* YIn2BiTe4 [P2/m]: DFT (PBEsol) E_form -0.57 eV atom⁻¹
* Mg4CdBeS6 [P2/m]: SCAN E_form -1.29 eV atom⁻¹
* Pb3Zn2S2Te3 [Imm2]: PBEsol+SOC E_form -0.21 eV atom⁻¹
* Fr2CuF5 [P4/mmm]: MS2 (remark: doubtful: it includes the strain energy of another functional's geometry) E_form -2.19 eV atom⁻¹
* Nb5Ta4Co [P4/mmm]: SevenNet-l3i5 (machine-learned potential) E_form -0.03 eV atom⁻¹
* InSH [P-6m2]: DFT (PBEsol) E_form 0.08 eV atom⁻¹
* CuMoF6 [R-3]: GAM E_form -2.19 eV atom⁻¹
* Bi8SeS5 [C2/m]: r2SCAN+D3(BJ) E_form -0.31 eV atom⁻¹
* CrAs [I4_1md]: DFT (PBEsol) E_form -0.11 eV atom⁻¹
* RbCuSi2 [P4_2/mmc]: BEEF-vdW E_form 0.51 eV atom⁻¹
* BaSrPb2Se4 [P2/m]: hybrid DFT (HSE06) E_form -1.42 eV atom⁻¹
* AgSe2O5 [C2/c]: rev-vdW-DF2 E_form -0.70 eV atom⁻¹
* H4PbNCl3 [R3]: DFT (PBEsol) E_form -0.85 eV atom⁻¹
* InTlF6 [R-3]: hybrid DFT (HSE06) E_form -2.26 eV atom⁻¹
* CoNiAs [Pnma]: TPSS (remark: doubtful: it includes the strain energy of another functional's geometry) E_form -0.21 eV atom⁻¹
* YInCu2O2Se2 [P4mm]: WC (remark: doubtful: it includes the strain energy of another functional's geometry) E_form -1.34 eV atom⁻¹